Within r2SCAN+rVV10, a surface Al atom (bonded to F and 3 O, and to N of the adsorbate; 1.5 Å below the adsorbate-free surface's top heavy atom) beside intact adsorbed SiMe3(NMe2) on amorphous Al2O3 with 7.2 F per nm² (coverage 0.90 per nm²) (remark: one small patch, and a learned potential made the glass; the surface is metastable, as it has a lower form; a bond of the surface opens) is found to have a bond length Al-F of 1.82 Å, a shortest bond length Al-O of 1.83 Å, a longest bond length Al-O of 1.95 Å and a bond length Al-N (to the adsorbate) of 2.02 Å.